Relaxed structures from a DFT study of these cases:
- (1,3-cyclohexadiene)(p-cymene)ruthenium adsorbed on wurtzite CoO(0001) with 5.7 bridging OH per nm² (a model of cobalt's native oxide)
- the reaction O-H* + Ru(cymene)(chd) → O-Ru(cymene)(chd·H)* (Ru(cymene)(chd) = (1,3-cyclohexadiene)(p-cymene)ruthenium) on wurtzite CoO(0001) with 5.7 bridging OH per nm² (a model of cobalt's native oxide)
- the reaction Ru(cymene)(chd) → C16H21Ru* + H* (by C-H scission, and then H2O leaves to the gas, taking the surface's OH with it; Ru(cymene)(chd) = (1,3-cyclohexadiene)(p-cymene)ruthenium) on wurtzite CoO(0001) with 5.7 bridging OH per nm² (a model of cobalt's native oxide)
- the reaction O-H* + Ru(cymene)(chd) → O-Ru(chd)(cymene·H)* (Ru(cymene)(chd) = (1,3-cyclohexadiene)(p-cymene)ruthenium) on wurtzite CoO(0001) with 5.7 bridging OH per nm² (a model of cobalt's native oxide)
- the reaction Ru(cymene)(chd) → Ru(cymene)* + chd (Ru(cymene)(chd) = (1,3-cyclohexadiene)(p-cymene)ruthenium) on wurtzite CoO(0001) with 5.7 bridging OH per nm² (a model of cobalt's native oxide)

They can include metastable forms and reference structures, such as a clean host or a free molecule. Learned potentials proposed many of the starting structures, and made any amorphous part.

A slab (C10Co48H30O56Ru), relaxed in r2SCAN+rVV10 with the first 40 atoms held:
145
Lattice="12.7368 0 0 -6.3684 11.0304 0 0 0 32.5" pbc="T T F"
H 1.754 0.906 6.001
H 8.122 0.905 6.001
H 0.161 3.662 6
H 6.529 3.664 6.001
H -1.429 6.42 6.001
H 4.937 6.42 6.001
H -3.023 9.176 6.001
H 3.343 9.177 6.001
O 1.616 0.841 6.953
O 7.983 0.842 6.953
O 4.662 0.851 7.036
O 11.029 0.853 7.035
O 0.023 3.599 6.952
O 3.07 3.609 7.035
O 6.391 3.6 6.953
O 9.437 3.61 7.036
O -1.568 6.356 6.953
O 1.477 6.366 7.036
O 4.799 6.357 6.953
O 7.845 6.368 7.035
O -3.161 9.113 6.953
O -0.115 9.124 7.035
O 3.206 9.114 6.953
O 6.253 9.125 7.036
Co -0.131 1.685 7.573
Co 6.237 1.686 7.574
Co -1.722 4.443 7.574
Co 4.645 4.444 7.574
Co -3.314 7.199 7.574
Co 3.053 7.201 7.574
Co -4.906 9.958 7.574
Co 1.461 9.959 7.574
Co 3.227 1.888 7.74
Co 9.595 1.89 7.74
Co 1.635 4.645 7.739
Co 8.002 4.647 7.74
Co 0.044 7.403 7.741
Co 6.411 7.405 7.739
Co -1.549 10.16 7.74
Co 4.818 10.162 7.739
O 6.348 1.773 9.517
O -0.074 1.917 9.505
O 4.782 4.526 9.524
O -1.682 4.659 9.514
O 3.163 7.321 9.523
O -3.274 7.406 9.514
O 1.561 10.06 9.515
O -4.866 10.178 9.511
O 3.234 1.798 9.694
O 9.555 1.934 9.688
O 1.662 4.56 9.704
O 7.921 4.653 9.709
O 0.06 7.299 9.701
O 6.359 7.428 9.702
O -1.551 10.049 9.694
O 4.746 10.183 9.705
Co 7.967 0.88 10.13
Co 1.514 0.994 10.135
Co -0.072 3.76 10.131
Co 4.761 6.383 10.113
Co -1.67 6.502 10.139
Co -3.275 9.252 10.141
Co 6.357 3.591 10.207
Co 3.148 9.16 10.177
Co 4.818 0.864 10.368
Co 11.134 1.019 10.371
Co 3.247 3.631 10.386
Co 9.525 3.769 10.397
Co 1.651 6.395 10.393
Co 7.943 6.501 10.386
Co 0.045 9.144 10.376
Co 6.345 9.281 10.372
O 8.146 0.723 12.011
O 1.434 1.103 12.05
O -0.149 3.876 12.048
O 4.823 6.199 12.025
O 6.459 3.346 12.132
O -1.755 6.622 12.056
O 3.191 9.013 12.108
O -3.385 9.359 12.058
O 4.868 0.762 12.34
O 11.134 1.076 12.349
O 3.311 3.531 12.382
O 9.497 3.858 12.39
O 1.737 6.313 12.399
O 7.91 6.564 12.38
O 0.091 9.035 12.361
O 6.294 9.344 12.375
Co -0.036 2.092 12.831
Co 4.974 4.436 12.823
Co -1.632 4.842 12.84
Co 6.203 7.418 12.799
Co -3.237 7.587 12.849
Co -1.622 9.898 12.84
Co 4.593 10.227 12.806
Co -4.842 10.361 12.848
Co 3.184 1.625 12.859
Co 6.613 1.6 12.895
Co 9.399 1.935 12.883
Co 1.595 4.407 12.859
Co 7.789 4.635 12.905
Co -0.007 7.149 12.858
Co 3.393 7.24 12.852
Co 1.707 9.993 12.938
O 0.948 3.131 14.244
O 6.305 4.888 14.219
O -0.641 5.87 14.247
O -2.25 8.63 14.248
O 7.051 0.252 14.32
O 2.504 0.366 14.254
O 4.829 7.499 14.262
O 3.263 10.497 14.365
H 6.116 5.725 14.663
H 1.556 2.621 14.792
H -0.039 5.369 14.808
H -1.654 8.111 14.8
H -3.282 10.889 14.831
H 4.861 8.245 14.867
H 0.031 11.011 14.974
H 3.283 9.847 15.075
Ru 8.737 1.244 15.246
H 5.236 1.662 15.396
H 10.738 3.386 15.444
H -0.477 1.477 15.542
H 8.322 4.14 15.578
C 10.004 2.807 15.995
C 8.65 3.235 16.076
H 6.156 3.757 16.133
H 5.41 10.985 16.306
C 11.776 1.042 16.418
C 5.19 1.894 16.464
C 10.384 1.569 16.58
H 4.191 2.286 16.666
C 7.677 2.436 16.741
C 6.249 2.93 16.841
H 5.295 0.964 17.031
H -0.351 1.285 17.294
C 9.429 0.848 17.375
C 8.106 1.279 17.47
H 3.364 10.948 17.846
H 7.386 0.69 18.027
C 6.007 3.463 18.257
H 5.02 3.926 18.326
H 6.755 4.21 18.529
H 6.053 2.659 18.996

A slab (C10Co48H30O56Ru), relaxed in r2SCAN+rVV10 with the first 40 atoms held:
145
Lattice="12.7368 0 0 -6.3684 11.0304 0 0 0 32.5" pbc="T T F"
H 1.754 0.906 6
H 8.122 0.905 6.001
H 0.161 3.662 6
H 6.529 3.664 6.001
H -1.429 6.42 6.001
H 4.937 6.42 6
H -3.023 9.176 6.001
H 3.343 9.178 6.001
O 1.616 0.842 6.953
O 7.983 0.842 6.953
O 4.662 0.851 7.036
O 11.029 0.853 7.035
O 0.023 3.598 6.952
O 3.07 3.609 7.035
O 6.391 3.6 6.953
O 9.437 3.61 7.036
O -1.568 6.356 6.953
O 1.477 6.366 7.036
O 4.799 6.357 6.953
O 7.845 6.368 7.035
O -3.161 9.113 6.953
O -0.115 9.124 7.035
O 3.206 9.114 6.953
O 6.253 9.126 7.036
Co -0.131 1.685 7.573
Co 6.238 1.686 7.574
Co -1.722 4.443 7.574
Co 4.645 4.444 7.574
Co -3.314 7.199 7.574
Co 3.053 7.201 7.574
Co -4.906 9.958 7.574
Co 1.46 9.959 7.574
Co 3.228 1.888 7.74
Co 9.595 1.89 7.74
Co 1.635 4.645 7.739
Co 8.002 4.647 7.74
Co 0.044 7.403 7.741
Co 6.411 7.405 7.739
Co -1.55 10.16 7.74
Co 4.818 10.162 7.739
O 6.351 1.772 9.516
O -0.074 1.915 9.505
O 4.782 4.527 9.523
O -1.682 4.657 9.515
O 3.164 7.321 9.523
O -3.273 7.405 9.514
O 1.562 10.059 9.515
O -4.867 10.175 9.512
O 3.232 1.798 9.692
O 9.56 1.934 9.689
O 1.661 4.559 9.703
O 7.925 4.652 9.71
O 0.06 7.3 9.702
O 6.359 7.427 9.702
O -1.551 10.044 9.694
O 4.747 10.181 9.705
Co 7.972 0.879 10.128
Co 1.513 0.992 10.136
Co -0.073 3.758 10.131
Co 4.761 6.383 10.115
Co -1.669 6.501 10.139
Co -3.275 9.25 10.141
Co 6.358 3.592 10.202
Co 3.15 9.16 10.179
Co 4.817 0.862 10.357
Co 11.136 1.016 10.376
Co 3.246 3.631 10.384
Co 9.527 3.766 10.402
Co 1.651 6.395 10.392
Co 7.943 6.5 10.386
Co 0.047 9.144 10.379
Co 6.345 9.279 10.376
O 8.156 0.731 12.01
O -0.149 3.873 12.049
O 4.822 6.198 12.027
O 1.435 1.099 12.051
O 6.457 3.349 12.126
O -1.753 6.621 12.056
O 3.191 9.015 12.11
O -3.385 9.355 12.058
O 4.863 0.757 12.328
O 11.142 1.066 12.354
O 3.313 3.53 12.378
O 9.497 3.853 12.396
O 1.737 6.315 12.397
O 7.91 6.562 12.381
O 0.097 9.039 12.366
O 6.296 9.339 12.38
Co -0.033 2.09 12.835
Co 4.973 4.436 12.822
Co -1.631 4.84 12.841
Co 6.203 7.413 12.807
Co -1.622 9.895 12.836
Co 4.594 10.22 12.821
Co -4.84 10.358 12.85
Co 3.185 1.625 12.857
Co 6.606 1.594 12.867
Co 9.413 1.929 12.902
Co 1.597 4.409 12.855
Co 7.789 4.635 12.899
Co -0.006 7.151 12.86
Co 3.393 7.241 12.853
Co -3.235 7.584 12.85
Co 1.714 10.003 12.941
O 0.961 3.132 14.24
O 6.305 4.873 14.22
O -0.639 5.87 14.246
O -2.249 8.629 14.247
O 7.05 0.283 14.311
O 2.512 0.364 14.254
O 4.826 7.493 14.265
O 3.268 10.467 14.387
H 6.115 5.697 14.686
H 1.574 2.623 14.784
H -0.036 5.369 14.808
H -1.653 8.114 14.804
H -3.273 10.882 14.826
H 4.86 8.235 14.876
H 6.391 0.004 14.955
H 3.286 9.808 15.089
Ru 8.757 1.225 15.262
H 10.618 3.49 15.465
H 8.153 4.071 15.542
H 5.933 2.969 15.618
H -0.448 1.739 15.652
C 9.917 2.866 16.012
C 8.536 3.202 16.064
H 11.856 0.141 16.276
H 5.414 0.621 16.525
C 11.795 1.215 16.471
C 10.372 1.659 16.609
C 7.609 2.338 16.72
C 6.136 2.689 16.658
H 4.167 1.826 16.829
C 5.199 1.553 17.055
H 6.469 4.768 17.205
C 9.454 0.89 17.401
H -0.381 1.416 17.39
H 4.805 4.219 17.427
C 8.105 1.237 17.491
C 5.853 3.925 17.517
H 3.443 11.017 17.887
H 7.424 0.604 18.047
H 5.255 1.338 18.125
H 6.061 3.72 18.571

A slab (C16Co48H38O56Ru), relaxed in r2SCAN+rVV10 with the first 40 atoms held:
159
Lattice="12.7368 0 0 -6.3684 11.0304 0 0 0 32.5" pbc="T T F"
H 1.754 0.906 6.001
H 8.122 0.905 6.001
H 0.161 3.662 6
H 6.529 3.664 6.001
H -1.429 6.42 6.001
H 4.937 6.42 6.001
H -3.023 9.176 6.001
H 3.343 9.178 6.001
O 1.616 0.842 6.953
O 7.983 0.842 6.953
O 4.662 0.851 7.036
O 11.029 0.853 7.035
O 0.023 3.598 6.952
O 3.07 3.609 7.035
O 6.391 3.6 6.953
O 9.437 3.61 7.036
O -1.568 6.356 6.953
O 1.477 6.366 7.036
O 4.799 6.357 6.953
O 7.845 6.368 7.035
O -3.161 9.113 6.953
O -0.115 9.124 7.035
O 3.206 9.114 6.953
O 6.253 9.126 7.036
Co -0.131 1.685 7.573
Co 6.238 1.686 7.574
Co -1.722 4.443 7.574
Co 4.645 4.444 7.574
Co -3.314 7.199 7.574
Co 3.053 7.201 7.574
Co -4.906 9.958 7.574
Co 1.46 9.959 7.574
Co 3.228 1.888 7.74
Co 9.595 1.89 7.74
Co 1.635 4.645 7.739
Co 8.002 4.647 7.74
Co 0.044 7.403 7.741
Co 6.411 7.405 7.74
Co -1.55 10.16 7.74
Co 4.818 10.162 7.739
O 6.381 1.745 9.534
O -0.071 1.91 9.501
O 4.75 4.529 9.51
O -1.686 4.653 9.514
O 3.149 7.296 9.505
O -3.275 7.404 9.515
O 1.554 10.13 9.542
O -4.866 10.169 9.514
O 3.243 1.784 9.696
O 9.527 1.906 9.711
O 1.638 4.556 9.7
O 7.938 4.675 9.697
O 0.053 7.321 9.704
O 6.35 7.428 9.697
O -1.55 10.044 9.695
O 4.76 10.172 9.686
Co 1.514 0.985 10.137
Co 6.355 3.608 10.101
Co -0.084 3.747 10.148
Co 4.754 6.385 10.111
Co -1.67 6.499 10.138
Co -3.274 9.248 10.143
Co 3.147 9.155 10.093
Co 7.971 0.899 10.316
Co 4.829 0.853 10.364
Co 11.136 1 10.351
Co 3.221 3.624 10.371
Co 9.526 3.753 10.39
Co 1.636 6.394 10.392
Co 7.933 6.521 10.389
Co 0.051 9.159 10.388
Co 6.345 9.274 10.385
O 6.422 3.419 12.013
O 4.832 6.185 12.01
O 3.194 8.927 11.984
O 1.429 1.073 12.051
O -0.192 3.83 12.061
O -1.762 6.603 12.053
O -3.364 9.343 12.059
O 8.146 0.86 12.293
O 11.16 0.988 12.306
O 4.862 0.739 12.352
O 3.268 3.514 12.362
O 9.432 3.856 12.368
O 1.688 6.294 12.386
O 7.87 6.6 12.393
O 0.132 9.08 12.39
O 6.301 9.32 12.382
Co 6.494 1.675 12.831
Co 4.918 4.423 12.769
Co 7.724 4.685 12.781
Co 3.357 7.196 12.83
Co 4.563 10.138 12.809
Co -4.836 10.33 12.848
Co 3.151 1.619 12.871
Co -0.041 2.047 12.87
Co 1.548 4.395 12.864
Co -1.664 4.817 12.854
Co -0.027 7.163 12.878
Co 6.152 7.421 12.868
Co -3.238 7.571 12.854
Co -1.617 9.883 12.87
Co 1.793 10.01 12.856
Co 9.623 1.999 13.107
O 2.534 0.323 14.245
O 0.963 3.109 14.236
O 6.243 4.715 14.241
O -0.665 5.857 14.241
O -2.247 8.602 14.248
O 3.19 10.069 14.231
O 4.729 7.449 14.252
H 11.462 0.422 14.777
O 6.704 2.197 14.794
H 1.551 2.643 14.84
H 6.556 3.183 14.841
H -0.092 5.355 14.832
H 6.067 5.478 14.806
H -1.661 8.123 14.844
H 4.571 8.225 14.804
H -3.234 10.849 14.807
H 8.435 4.2 14.939
C 10.308 2.242 15.005
H 3.145 10.702 14.969
H 7.507 1.979 15.309
H -2.977 5.307 15.325
H 6.179 9.844 15.321
C 11.267 1.259 15.439
C 9.178 4.452 15.692
H 0.916 10.469 15.705
C 10.093 3.297 15.959
H 1.197 0.53 16.386
C 6.305 9.852 16.407
H 8.652 4.769 16.595
H 7.1 9.139 16.638
C 11.982 1.256 16.661
H 5.971 1.047 16.771
H 3.021 9.538 16.785
C 1.002 10.414 16.799
C 0.305 0.206 16.942
H 5.376 9.497 16.864
Ru 9.739 1.353 17.052
H 0.518 9.471 17.092
C 10.773 3.318 17.202
C 2.472 10.39 17.179
C 6.683 0.582 17.453
C -1.069 2.29 17.577
C 7.739 1.584 17.915
H -2.186 4.112 17.908
H 7.379 2.597 18.089
H 6.111 0.254 18.33
C 0.678 0.111 18.418
C 2.896 10.863 18.463
H -0.613 2.32 18.558
H -4.943 10.36 18.562
H 1.102 1.041 18.799
C 8.695 1.079 18.859
H 3.684 10.391 19.039
H 6.173 10.891 19.026
H 9.021 1.599 19.753

A slab (C16Co48H38O56Ru), relaxed in r2SCAN+rVV10 with the first 40 atoms held:
159
Lattice="12.7368 0 0 -6.3684 11.0304 0 0 0 32.5" pbc="T T F"
H 1.754 0.906 6.001
H 8.122 0.905 6.001
H 0.161 3.662 6
H 6.529 3.664 6.001
H -1.429 6.42 6.001
H 4.937 6.42 6.001
H -3.023 9.176 6.001
H 3.343 9.178 6.001
O 1.616 0.842 6.953
O 7.983 0.842 6.953
O 4.662 0.851 7.036
O 11.029 0.853 7.035
O 0.023 3.598 6.952
O 3.07 3.609 7.035
O 6.391 3.6 6.953
O 9.437 3.61 7.036
O -1.568 6.356 6.953
O 1.477 6.366 7.036
O 4.799 6.357 6.953
O 7.845 6.368 7.035
O -3.161 9.113 6.953
O -0.115 9.124 7.035
O 3.206 9.114 6.953
O 6.253 9.126 7.036
Co -0.131 1.685 7.573
Co 6.238 1.686 7.574
Co -1.722 4.443 7.574
Co 4.645 4.444 7.574
Co -3.314 7.199 7.574
Co 3.053 7.201 7.574
Co -4.906 9.958 7.574
Co 1.46 9.959 7.574
Co 3.228 1.888 7.74
Co 9.595 1.89 7.74
Co 1.635 4.645 7.739
Co 8.002 4.647 7.74
Co 0.044 7.403 7.741
Co 6.411 7.405 7.74
Co -1.55 10.16 7.74
Co 4.818 10.162 7.739
O 6.347 1.78 9.51
O -0.084 1.897 9.509
O 4.731 4.509 9.522
O -1.67 4.649 9.522
O 3.18 7.282 9.509
O -3.241 7.402 9.518
O 1.571 10.039 9.513
O -4.841 10.164 9.509
O 3.247 1.825 9.707
O 9.536 1.93 9.699
O 1.65 4.548 9.7
O 7.947 4.671 9.708
O 0.07 7.299 9.706
O 6.379 7.437 9.699
O -1.518 10.067 9.706
O 4.778 10.193 9.697
Co 7.952 0.864 10.103
Co 1.528 0.99 10.107
Co 6.349 3.624 10.133
Co 4.792 6.364 10.091
Co 3.188 9.134 10.098
Co -3.242 9.252 10.131
Co -0.062 3.743 10.153
Co -1.646 6.49 10.167
Co 4.821 0.882 10.38
Co 11.123 1.014 10.375
Co 9.538 3.772 10.411
Co 1.657 6.373 10.404
Co 7.961 6.521 10.392
Co 0.057 9.13 10.406
Co 6.365 9.286 10.386
Co 3.206 3.648 10.469
O 8.031 0.665 12.005
O 1.449 1.062 12.017
O 6.432 3.405 12.04
O 4.958 6.16 11.991
O 3.3 8.946 12.003
O -3.324 9.359 12.049
O -0.151 3.79 12.06
O -1.709 6.585 12.094
O 4.868 0.794 12.377
O 11.04 1.066 12.368
O 9.492 3.836 12.417
O 1.794 6.299 12.375
O 7.951 6.591 12.393
O 0.135 9.028 12.41
O 6.323 9.355 12.384
O 3.22 3.597 12.473
Co 3.479 7.175 12.727
Co 6.548 1.646 12.828
Co -0.054 2.008 12.801
Co 4.944 4.414 12.829
Co 7.759 4.668 12.838
Co 6.243 7.433 12.835
Co 1.814 9.943 12.783
Co -4.797 10.343 12.84
Co 3.142 1.687 12.876
Co 9.334 1.914 12.854
Co -1.571 4.808 12.878
Co 0.047 7.093 12.901
Co -3.177 7.602 12.86
Co -1.583 9.927 12.85
Co 4.603 10.189 12.851
Co 1.405 4.483 13.19
O 2.543 0.352 14.25
O 6.341 4.755 14.247
O -0.257 5.614 14.175
O 4.818 7.481 14.222
O 3.168 10.244 14.243
O 7.904 1.848 14.275
O 0.934 2.841 14.274
O -2.215 8.684 14.265
H -2.603 6.054 14.571
H 1.94 7.99 14.561
H 1.516 2.213 14.722
H 6.204 5.571 14.743
H 9.372 0.013 14.758
H 4.668 8.264 14.765
H -3.213 10.865 14.785
H 7.741 2.577 14.883
H -1.279 3.546 14.881
H 9.044 3.935 14.91
H -1.599 8.226 14.851
H 3.006 5.803 14.99
H 0.394 9.778 15.186
H 2.95 3.474 15.399
C 1.792 7.518 15.528
C -2.952 5.829 15.592
H 8.818 6.335 15.693
H 4.511 4.195 15.816
C 9.616 4.324 15.753
C 2.406 6.247 15.775
C -1.784 3.598 15.854
H 10.792 2.555 16.152
C 3.662 3.632 16.211
Ru 0.148 6.071 16.207
C 0.487 9.564 16.253
H 4.039 2.656 16.524
C 1.033 8.193 16.484
C -1.987 6.378 16.612
H 9.037 4.135 16.664
H -0.49 9.689 16.724
H 1.163 10.315 16.672
C -0.892 4.266 16.87
C 2.284 5.61 17.011
H -2.217 7.368 17.004
H -0.242 3.612 17.447
C 3.014 4.346 17.389
C -1.359 5.456 17.503
C 0.773 7.474 17.69
H 2.273 3.676 17.844
C 1.399 6.218 17.948
H 4.819 5.356 18.038
H 0.109 7.902 18.434
C 4.068 4.68 18.453
H -1.145 5.699 18.539
H 4.574 3.77 18.778
H 1.194 5.708 18.884
H 3.627 5.159 19.33

A slab (C16Co48H38O56Ru), relaxed in r2SCAN+rVV10 with the first 40 atoms held:
159
Lattice="12.7368 0 0 -6.3684 11.0304 0 0 0 32.5" pbc="T T F"
H 1.754 0.906 6.001
H 8.122 0.905 6.001
H 0.161 3.662 6
H 6.529 3.664 6.001
H -1.429 6.42 6.001
H 4.937 6.42 6.001
H -3.023 9.176 6.001
H 3.343 9.178 6.001
O 1.616 0.842 6.953
O 7.983 0.842 6.953
O 4.662 0.851 7.036
O 11.029 0.853 7.035
O 0.023 3.598 6.952
O 3.07 3.609 7.035
O 6.391 3.6 6.953
O 9.437 3.61 7.036
O -1.568 6.356 6.953
O 1.477 6.366 7.036
O 4.799 6.357 6.953
O 7.845 6.368 7.035
O -3.161 9.113 6.953
O -0.115 9.124 7.035
O 3.206 9.114 6.953
O 6.253 9.126 7.036
Co -0.131 1.685 7.573
Co 6.238 1.686 7.574
Co -1.722 4.443 7.574
Co 4.645 4.444 7.574
Co -3.314 7.199 7.574
Co 3.053 7.201 7.574
Co -4.906 9.958 7.574
Co 1.46 9.959 7.574
Co 3.228 1.888 7.74
Co 9.595 1.89 7.74
Co 1.635 4.645 7.739
Co 8.002 4.647 7.74
Co 0.044 7.403 7.741
Co 6.411 7.405 7.74
Co -1.55 10.16 7.74
Co 4.818 10.162 7.739
O 6.356 1.781 9.501
O -0.093 1.912 9.516
O 4.711 4.535 9.518
O -1.679 4.658 9.522
O 3.193 7.298 9.501
O -3.205 7.383 9.536
O 1.571 10.012 9.512
O -4.834 10.175 9.513
O 3.225 1.822 9.704
O 9.525 1.894 9.693
O 1.606 4.546 9.7
O 7.926 4.689 9.692
O 0.029 7.285 9.709
O 6.394 7.443 9.702
O -1.511 10.059 9.706
O 4.79 10.19 9.698
Co 7.941 0.834 10.106
Co 1.505 0.996 10.131
Co 6.333 3.635 10.093
Co 4.796 6.387 10.11
Co 3.197 9.139 10.117
Co -3.238 9.243 10.122
Co -0.102 3.75 10.206
Co 4.817 0.886 10.34
Co 9.52 3.759 10.346
Co -1.645 6.459 10.277
Co 11.127 1.006 10.377
Co 3.183 3.657 10.43
Co 1.652 6.393 10.36
Co 7.975 6.531 10.402
Co 0.063 9.109 10.417
Co 6.376 9.287 10.396
O 7.979 0.592 12.006
O 1.417 1.114 12.049
O 6.414 3.405 11.991
O 4.966 6.197 12.007
O 3.322 8.96 12.018
O -3.333 9.358 12.044
O -0.212 3.816 12.117
O -1.667 6.489 12.234
O 4.858 0.812 12.329
O 9.456 3.785 12.309
O 1.84 6.346 12.304
O 11.048 1.064 12.377
O 3.216 3.607 12.431
O 7.991 6.602 12.406
O 0.139 8.97 12.414
O 6.342 9.363 12.396
Co 3.153 1.699 12.832
Co 6.532 1.658 12.8
Co 9.293 1.861 12.767
Co -0.079 2.065 12.838
Co 4.954 4.431 12.787
Co 7.761 4.653 12.77
Co 3.487 7.211 12.792
Co -1.554 9.948 12.768
Co 1.804 9.884 12.842
Co -4.788 10.37 12.834
Co 6.273 7.439 12.86
Co -3.116 7.608 12.863
Co 4.618 10.191 12.873
Co 0.093 7.023 12.966
Co 1.461 4.524 13.077
Co -1.677 4.717 13.126
O 2.542 0.403 14.242
O 7.881 1.921 14.22
O 6.379 4.719 14.201
O -0.017 5.459 14.17
O 4.845 7.487 14.248
O -2.155 8.788 14.23
O 3.176 10.247 14.252
O 0.958 2.904 14.388
H 9.858 2.954 14.631
H 9.131 5.284 14.58
H 1.554 2.226 14.745
H 6.235 5.501 14.747
H 7.72 2.711 14.752
H 3.803 3.745 14.819
H 4.703 8.247 14.823
H -1.457 8.458 14.806
H -3.195 10.924 14.762
H 3.01 11.024 14.797
H 2.763 5.996 14.912
C -2.693 5.019 15.114
C 10.399 3.702 15.202
H 11.789 1.293 15.304
H 7.878 6.8 15.463
H -1.797 6.882 15.595
C 2.581 5.268 15.703
C 3.595 4.149 15.814
H -3.863 8.227 15.766
Ru 0.556 4.45 15.958
C -2.183 6.006 16.119
H 3.005 2.086 16.19
C -1.416 3.192 16.191
H 4.546 4.567 16.162
C 8.384 7.378 16.244
C 11.485 1.705 16.273
H 10.536 1.227 16.544
C 3.116 3.024 16.743
C 1.951 5.764 16.871
H 7.607 7.754 16.914
H -0.5 1.42 17.008
H 8.13 4.738 17.008
C -1.081 5.432 16.979
C -3.36 6.514 17.021
H 1.701 6.805 17.037
C -1.069 4.03 17.264
C 1.809 3.396 17.396
H 3.863 2.82 17.52
C 8.646 5.377 17.73
C 1.572 4.74 17.794
H -0.779 6.1 17.784
H -2.891 7.151 17.782
H 1.362 2.623 18.018
H -0.768 3.615 18.22
H 9.323 4.75 18.313
H 7.892 5.782 18.409
H 0.991 4.991 18.674

A slab (C16Co48H38O56Ru), relaxed in r2SCAN+rVV10 with the first 40 atoms held:
159
Lattice="12.7368 0 0 -6.3684 11.0304 0 0 0 32.5" pbc="T T F"
H 1.754 0.906 6.001
H 8.122 0.905 6.001
H 0.161 3.662 6
H 6.529 3.664 6.001
H -1.429 6.42 6.001
H 4.937 6.42 6.001
H -3.023 9.176 6.001
H 3.343 9.177 6.001
O 1.616 0.841 6.953
O 7.983 0.842 6.953
O 4.662 0.851 7.036
O 11.029 0.853 7.035
O 0.023 3.599 6.952
O 3.07 3.609 7.035
O 6.391 3.6 6.953
O 9.437 3.61 7.036
O -1.568 6.356 6.953
O 1.477 6.366 7.036
O 4.799 6.357 6.953
O 7.845 6.368 7.035
O -3.161 9.113 6.953
O -0.115 9.124 7.035
O 3.206 9.114 6.953
O 6.253 9.125 7.036
Co -0.131 1.685 7.573
Co 6.237 1.686 7.574
Co -1.722 4.443 7.574
Co 4.645 4.444 7.574
Co -3.314 7.199 7.574
Co 3.053 7.201 7.574
Co -4.906 9.958 7.574
Co 1.461 9.959 7.574
Co 3.227 1.888 7.74
Co 9.595 1.89 7.74
Co 1.635 4.645 7.739
Co 8.002 4.647 7.74
Co 0.044 7.403 7.741
Co 6.411 7.405 7.739
Co -1.549 10.16 7.74
Co 4.818 10.162 7.739
O 6.329 1.803 9.521
O -0.084 1.907 9.509
O 4.762 4.525 9.519
O -1.661 4.677 9.503
O 3.18 7.285 9.52
O -3.274 7.418 9.516
O 1.565 10.079 9.521
O -4.869 10.161 9.514
O 3.227 1.771 9.696
O 9.516 1.899 9.698
O 1.643 4.56 9.692
O 7.97 4.689 9.693
O 0.06 7.318 9.705
O 6.331 7.41 9.707
O -1.533 10.069 9.704
O 4.767 10.182 9.698
Co 1.503 0.976 10.143
Co -0.076 3.752 10.136
Co -1.668 6.517 10.145
Co 3.165 9.143 10.114
Co -3.261 9.264 10.137
Co 7.914 0.889 10.177
Co 6.38 3.646 10.151
Co 4.758 6.354 10.19
Co 4.822 0.877 10.396
Co 11.123 1.008 10.36
Co 3.22 3.617 10.358
Co 9.555 3.761 10.358
Co 1.647 6.393 10.389
Co 7.934 6.529 10.397
Co 0.054 9.154 10.395
Co 6.347 9.257 10.386
O -0.153 3.859 12.049
O 3.231 8.957 12.017
O 7.936 0.74 12.101
O 1.395 1.069 12.058
O 6.581 3.51 12.051
O 4.851 6.099 12.107
O -1.762 6.615 12.063
O -3.343 9.388 12.052
O 3.25 3.507 12.332
O 9.573 3.78 12.329
O 4.874 0.785 12.392
O 11.088 1.074 12.352
O 1.703 6.294 12.383
O 7.889 6.635 12.396
O 0.125 9.059 12.398
O 6.313 9.307 12.382
Co 9.37 1.902 12.838
Co -0.058 2.084 12.842
Co 4.99 4.325 12.809
Co 7.901 4.722 12.825
Co -1.626 4.829 12.849
Co 3.367 7.199 12.823
Co -3.232 7.611 12.848
Co 1.774 9.995 12.843
Co 4.62 10.189 12.794
Co 3.144 1.615 12.86
Co 1.579 4.391 12.871
Co -0.015 7.158 12.874
Co 6.161 7.392 12.9
Co -1.602 9.917 12.87
Co -4.835 10.33 12.859
Co 6.489 1.746 12.977
O 0.921 3.108 14.25
O 4.691 7.555 14.237
O 3.218 10.328 14.159
O 2.508 0.344 14.26
O -0.66 5.88 14.255
O -2.254 8.637 14.252
O 8.007 2.227 14.357
O 5.467 3.169 14.382
H 4.528 8.371 14.727
H 1.493 2.59 14.827
H -0.076 5.379 14.836
H -1.68 8.119 14.827
H -3.268 10.867 14.826
H 3.199 10.85 14.968
H 8.128 1.626 15.105
H 4.784 3.057 15.051
H 7.227 6.948 15.105
H 5.625 0.241 15.238
Ru 7.25 4.104 15.164
H -3.21 5.83 15.21
H 5.605 9.996 15.639
C 8.696 5.481 15.819
C 7.411 6.114 15.777
H 0.286 8.515 16.076
C 5.736 0.049 16.314
H 5.356 5.855 16.305
C 1.049 9.199 16.438
C 6.36 5.481 16.495
H 2.55 7.67 16.517
H 9.645 3.701 16.556
C 8.741 4.308 16.624
H -1.412 10.368 16.593
C 0.734 10.545 16.628
C 2.326 8.717 16.699
C 5.818 9.852 16.703
H 5.553 0.995 16.827
H 6.786 9.353 16.785
H 4.768 8.011 16.98
C 8.112 0.354 17.106
C 3.342 9.558 17.155
H 5.915 10.842 17.154
H 7.887 1.402 17.29
C 4.735 9.022 17.4
C 3.024 10.902 17.365
H 10.15 0.556 17.732
C 6.606 4.862 17.856
H 5.887 4.048 18.006
C 8.048 4.323 17.978
H 8.043 3.32 18.411
H 8.632 4.945 18.669
H 6.397 5.592 18.65
C 5.03 8.914 18.899
H 6.022 8.489 19.063
H 4.296 8.282 19.401
H 5.002 9.901 19.369
